* gaseous Sn(NH2)2: PBE0-D3(BJ) permanent electric dipole moment 0.47 D, energy of the highest occupied molecular orbital -6.72 eV, calculated HOMO-LUMO energy gap 5.46 eV, E_ZPVE 128.7 kJ mol⁻¹, standard entropy S° at 298 K 312 J/(mol K), harmonic frequency of the mode with the highest IR intensity 247 cm^-1
* gaseous W(NH2)(OH)F4: ωB97X-D3(BJ) magnitude of the dipole moment 3.41 D
* gaseous SiF3(dmae), name: (2-dimethylaminoethoxy)trifluorosilane: ωB97M-V without VV10//ωB97X-D3(BJ) permanent electric dipole moment 6.70 D
* single gas-phase pair of neutral Zr and I atoms, lowest electronic state found, positive if the I end is positive: scalar-relativistic r2SCAN dipole moment at a separation of 1.4 Å 0.71 D, dipole moment at a separation of 1.5 Å -0.51 D, dipole moment at a separation of 1.6 Å -1.38 D, dipole moment at a separation of 1.8 Å -1.62 D, dipole moment at a separation of 2 Å -1.65 D, dipole moment at a separation of 2.2 Å -1.80 D
* gaseous MgH(NH2), name: amidohydridomagnesium: ωB97M-V without VV10//ωB97X-D3(BJ) permanent electric dipole moment 0.64 D
* gaseous Si(OH)(NH2)(OSiH3)2: ωB97X-D3(BJ) magnitude of the dipole moment 1.71 D
* gaseous CdCl, name: cadmium monochloride: ωB97M-V without VV10//ωB97X-D3(BJ) permanent electric dipole moment 3.55 D
* gaseous PH(NHMe)2, name: bis(methylamino)phosphine: ωB97M-V without VV10//ωB97X-D3(BJ) permanent electric dipole moment 2.23 D
* single gas-phase pair of neutral Cl and Zr atoms, lowest electronic state found, positive if the Zr end is positive: scalar-relativistic r2SCAN dipole moment at a separation of 1.2 Å -0.69 D, dipole moment at a separation of 1.3 Å -0.19 D, dipole moment at a separation of 1.4 Å 0.10 D, dipole moment at a separation of 1.5 Å 0.40 D, dipole moment at a separation of 1.6 Å 0.49 D, dipole moment at a separation of 1.8 Å 0.51 D
* gaseous Hf(C5H5)2(OMe)Cl, from the crystal with space group Pbca, 8 formula units per primitive cell, hypothetical packing copied from the Ti analogue: rev-vdW-DF2 dipole moment magnitude 3.43 D, mean Hf-Cl bond length 2.422 angstrom, mean Hf-O bond length 1.929 angstrom, mean Hf-C bond length 2.525 angstrom
* gaseous SeH(NiPr2): PBE0-D3(BJ) permanent electric dipole moment 1.45 D, energy of the highest occupied molecular orbital -6.42 eV, calculated HOMO-LUMO energy gap 6.08 eV, E_ZPVE 531.6 kJ mol⁻¹, standard entropy S° at 298 K 429 J/(mol K), harmonic frequency of the mode with the highest IR intensity 3130 cm^-1
* single gas-phase pair of neutral Sr and Te atoms, lowest electronic state found, positive if the Te end is positive: scalar-relativistic r2SCAN dipole moment at a separation of 2.2 Å -7.34 D, dipole moment at a separation of 2.4 Å -9.02 D, dipole moment at a separation of 2.6 Å -10.3 D
* gaseous Ta(OEt)3, name: triethoxotantalum: ωB97M-V without VV10//ωB97X-D3(BJ) permanent electric dipole moment 0.72 D
* single gas-phase pair of neutral Pd and Au atoms, lowest electronic state found, positive if the Au end is positive: scalar-relativistic r2SCAN dipole moment at a separation of 0.4 Å 0.43 D, dipole moment at a separation of 0.45 Å -1.16 D, dipole moment at a separation of 0.5 Å -2.29 D, dipole moment at a separation of 0.6 Å -1.70 D, dipole moment at a separation of 0.7 Å -1.12 D, dipole moment at a separation of 0.8 Å -0.73 D
* gaseous ZrCl4(NH3): PBE0-D3(BJ) permanent electric dipole moment 5.34 D, energy of the highest occupied molecular orbital -8.91 eV, calculated HOMO-LUMO energy gap 6.63 eV, E_ZPVE 114.9 kJ mol⁻¹, standard entropy S° at 298 K 423 J/(mol K), harmonic frequency of the mode with the highest IR intensity 395 cm^-1
* gaseous MnCl, name: manganese monochloride: ωB97M-V without VV10//ωB97X-D3(BJ) permanent electric dipole moment 2.87 D